{"compound": "Mg15Co", "space_group": "No. 187", "method": "DFT (r2SCAN)", "remark": "doubtful: the run may have ended in a false, metastable or unconverged electronic or spin state", "density of states within about 0.4 eV of the Fermi level [states/eV per atom]": 0.405, "spin polarisation near the Fermi level [%]": -19.59, "largest spin moment on one atom [μB]": 1.822}